DFT results

Compound; Symmetry; Method; Result
ordered NbW₀.₂Mo₀.₈; P4/mmm; r²SCAN; "Nb 4d orbital occupancy per atom 4.2; occupied Nb 4d band center relative to the Fermi level -2.11 eV; W 5d orbital occupancy per atom 4.9; occupied W 5d band center relative to the Fermi level -2.08 eV; Mo 4d orbital occupancy per atom 5.3; occupied Mo 4d band center relative to the Fermi level -1.99 eV"
Ba1 N4 Sr1 Ti2; P4mm; r²SCAN; "Ba 5p orbital occupancy per atom 5.9; VBM-referenced center of mass of the occupied Ba 5p partial DOS -11.72 eV; Ti 3d orbital occupancy per atom 2.3; VBM-referenced center of mass of the occupied Ti 3d partial DOS -2.56 eV; N 2p orbital occupancy per atom 4.4; VBM-referenced center of mass of the occupied N 2p partial DOS -2.03 eV"
Ir4 Sc1 Sr1; F4̄3m; r²SCAN; "Sc 3d orbital occupancy per atom 1.8; occupied Sc 3d band center relative to the Fermi level -2.42 eV; Ir 5d orbital occupancy per atom 8.1; occupied Ir 5d band center relative to the Fermi level -2.86 eV"
K₃Nd(C₂O₄)₃·3H₂O; P1̄; r2SCAN+rVV10; "C 2p orbital occupancy per atom 1.9; VBM-referenced center of mass of the occupied C 2p partial DOS -6.22 eV; O 2p orbital occupancy per atom 4.8; VBM-referenced center of mass of the occupied O 2p partial DOS -3.16 eV"
La1 Na3 Se6 U2; C2/m; r2SCAN+rVV10; "Se 4p orbital occupancy per atom 4.7; VBM-referenced center of mass of the occupied Se 4p partial DOS -3.39 eV"
Ac1 Bi3 Mg3; R3̄; r2SCAN+rVV10; "Ac 6d orbital occupancy per atom 2.0; Ac 5f orbital occupancy per atom 0.4; VBM-referenced center of mass of the occupied Ac 5f partial DOS -2.34 eV; Bi 6s orbital occupancy per atom 1.7; VBM-referenced center of mass of the occupied Bi 6s partial DOS -10.37 eV; Bi 6p orbital occupancy per atom 4.4"
C₂₈H₁₂F₄N₄O₂S₂; P1̄; r2SCAN+rVV10; "N 2p orbital occupancy per atom 3.5; VBM-referenced center of mass of the occupied N 2p partial DOS -3.87 eV; S 3p orbital occupancy per atom 3.8; VBM-referenced center of mass of the occupied S 3p partial DOS -3.88 eV; F 2p orbital occupancy per atom 5.0; VBM-referenced center of mass of the occupied F 2p partial DOS -7.08 eV"
Cr1 Ge1 O6 Pd1; P4₂nm; r²SCAN; "Ge 4p orbital occupancy per atom 0.9; VBM-referenced center of mass of the occupied Ge 4p partial DOS -5.69 eV; O 2p orbital occupancy per atom 4.9; VBM-referenced center of mass of the occupied O 2p partial DOS -3.75 eV"
Cu3 F12 Ni1 Rb2; C2; r2SCAN+U; "F 2p orbital occupancy per atom 5.7; VBM-referenced center of mass of the occupied F 2p partial DOS -3.09 eV"
O10 P2 Pu1 Ra2; C2/m; r2SCAN+U; "O 2p orbital occupancy per atom 4.9; VBM-referenced center of mass of the occupied O 2p partial DOS -2.45 eV"
H2 La1 Np1 O6; P1̄; r²SCAN; "La 5d orbital occupancy per atom 1.0; VBM-referenced center of mass of the occupied La 5d partial DOS -2.71 eV; La 4f orbital occupancy per atom 0.2; VBM-referenced center of mass of the occupied La 4f partial DOS -1.64 eV; Np 6d orbital occupancy per atom 1.7; VBM-referenced center of mass of the occupied Np 6d partial DOS -3.25 eV"
K3YNp2Te6; C2/m; r2SCAN+rVV10; "Te 5s orbital occupancy per atom 1.7; VBM-referenced center of mass of the occupied Te 5s partial DOS -10.50 eV; Te 5p orbital occupancy per atom 4.8; VBM-referenced center of mass of the occupied Te 5p partial DOS -2.10 eV"